Pd1 Sc1 Sn1 (P-62c), r2SCAN-optimized geometry by PBEsol + Boltzmann transport with a constant mean free path (remark: the same calculation in r2SCAN missed its lab check; a component's sign depends on the scattering that is assumed; so anisotropic that a polycrystal's value can lie far from the mean) -> ordinary weak-field Hall coefficient at 295 K (negative if electron-like) (field along a) 3.93 ×10⁻¹⁰ m³/C, ordinary weak-field Hall coefficient at 295 K (negative if electron-like) (field along c) 3.39 ×10⁻¹⁰ m³/C, ordinary weak-field Hall coefficient at 295 K (negative if electron-like) (averaged over directions) 3.75 ×10⁻¹⁰ m³/C
Fe2P-type Ni2P, r2SCAN-optimized geometry by PBEsol + Boltzmann transport with a constant relaxation time (remark: the same calculation in r2SCAN missed its lab check on Hall coefficients for a constant mean free path; a component's sign depends on the scattering that is assumed) -> ordinary weak-field Hall coefficient at 295 K (negative if electron-like) (field along a) 1.74 ×10⁻¹⁰ m³/C, ordinary weak-field Hall coefficient at 295 K (negative if electron-like) (field along c) -0.117 ×10⁻¹⁰ m³/C, ordinary weak-field Hall coefficient at 295 K (negative if electron-like) (averaged over directions) 1.12 ×10⁻¹⁰ m³/C
NiAs-type PtBi (P63/mmc) by r2SCAN + Boltzmann transport with electron-phonon scattering (remark: this method missed its lab check on Hall coefficients for a constant mean free path) -> ordinary weak-field Hall coefficient at 295 K (negative if electron-like) (field along a) -1.08 ×10⁻¹⁰ m³/C, ordinary weak-field Hall coefficient at 295 K (negative if electron-like) (field along c) -1.02 ×10⁻¹⁰ m³/C, ordinary weak-field Hall coefficient at 295 K (negative if electron-like) (averaged over directions) -1.06 ×10⁻¹⁰ m³/C, phonon-limited Hall mobility at 295 K (from the means over directions) 9.3 cm²/(V s)
ThCr2Si2-type SrCo2Si2 (I4/mmm), r2SCAN-optimized geometry by r2SCAN + Boltzmann transport with a constant relaxation time (remark: this method missed its lab check on Hall coefficients for a constant mean free path; the mean Hall coefficient's sign depends on the scattering that is assumed) -> ordinary weak-field Hall coefficient at 295 K (negative if electron-like) (field along a) 4.54 ×10⁻¹⁰ m³/C, ordinary weak-field Hall coefficient at 295 K (negative if electron-like) (field along c) -3.35 ×10⁻¹⁰ m³/C, ordinary weak-field Hall coefficient at 295 K (negative if electron-like) (averaged over directions) 1.91 ×10⁻¹⁰ m³/C
TaReSi (Ima2), r2SCAN structure, axes c < a < b by PBEsol + Boltzmann transport with a constant mean free path (remark: the same calculation in r2SCAN missed its lab check) -> ordinary weak-field Hall coefficient at 295 K (negative if electron-like) (field along a) 12.0 ×10⁻¹⁰ m³/C, ordinary weak-field Hall coefficient at 295 K (negative if electron-like) (field along b) -7.55 ×10⁻¹⁰ m³/C, ordinary weak-field Hall coefficient at 295 K (negative if electron-like) (field along c) 3.52 ×10⁻¹⁰ m³/C, ordinary weak-field Hall coefficient at 295 K (negative if electron-like) (averaged over directions) 2.66 ×10⁻¹⁰ m³/C
Pd5In3 (Pbam), r2SCAN structure, axes c < a < b by LAK + Boltzmann transport with a constant relaxation time (remark: the same calculation in r2SCAN missed its lab check on Hall coefficients for a constant mean free path; the mean Hall coefficient's sign depends on the scattering that is assumed) -> ordinary weak-field Hall coefficient at 295 K (negative if electron-like) (field along a) 0.131 ×10⁻¹⁰ m³/C, ordinary weak-field Hall coefficient at 295 K (negative if electron-like) (field along b) -1.08 ×10⁻¹⁰ m³/C, ordinary weak-field Hall coefficient at 295 K (negative if electron-like) (field along c) 0.791 ×10⁻¹⁰ m³/C, ordinary weak-field Hall coefficient at 295 K (negative if electron-like) (averaged over directions) -0.052 ×10⁻¹⁰ m³/C
B2 Os1 Ta2 (P4/mnc), r2SCAN-optimized geometry by HSE06 + Boltzmann transport with a constant relaxation time (remark: the same calculation in r2SCAN missed its lab check on Hall coefficients for a constant mean free path; the mean Hall coefficient's sign depends on the scattering that is assumed) -> ordinary weak-field Hall coefficient at 295 K (negative if electron-like) (field along a) 2.65 ×10⁻¹⁰ m³/C, ordinary weak-field Hall coefficient at 295 K (negative if electron-like) (field along c) -9.56 ×10⁻¹⁰ m³/C, ordinary weak-field Hall coefficient at 295 K (negative if electron-like) (averaged over directions) -1.42 ×10⁻¹⁰ m³/C
Al3 Hf2 (Fdd2), r2SCAN-optimized geometry with lattice parameters c < a < b by r2SCAN + spin-orbit coupling + Boltzmann transport with a constant mean free path (remark: the same calculation in r2SCAN missed its lab check) -> ordinary weak-field Hall coefficient at 295 K (negative if electron-like) (field along a) 4.53 ×10⁻¹⁰ m³/C, ordinary weak-field Hall coefficient at 295 K (negative if electron-like) (field along b) 3.01 ×10⁻¹⁰ m³/C, ordinary weak-field Hall coefficient at 295 K (negative if electron-like) (field along c) 5.85 ×10⁻¹⁰ m³/C, ordinary weak-field Hall coefficient at 295 K (negative if electron-like) (averaged over directions) 4.46 ×10⁻¹⁰ m³/C